DFT results

Compound & Case & Method & Remark & Result \\
\hline
amorphous InGaZnO4 with a low mass density of 4.75 g cm⁻³ & Ga atom (neighbours O at 1.82, 1.83, 1.83 and 1.84 Å; nearest metal Zn at 2.73 Å), melt-quench model no. 3, without defects & LAK ΔSCF on r2SCAN geometries & not checked against measurements; a learned potential made the glass & Ga 2p core-level binding energy shift relative to the Ga average in the defect-free film -0.35 eV \\
monoclinic gallia & interstitial gallium (Ga_i), charge +3, on the Ga site with 6 O at 1.94 to 2.08 Å, atom: Ga with 4 O at 1.81 to 1.89 Å and 1 Ga at 2.58 Å, part of the defect & PBEsol ΔSCF on r2SCAN geometries & such values missed their lab check, which had only other elements & Ga 2p core-level shift with respect to the site-averaged pristine bulk value 1.53 eV \\